| formula | space group | system | functional | strain energy per atom [meV atom⁻¹] | mean biaxial stress (tension positive) [GPa] |
|---|---|---|---|---|---|
| InGaTe₂ | I222, No. 23 | +1% (010) biaxial strain | MACE-MPA-0 (machine-learned potential) | 0.870 | 0.442 |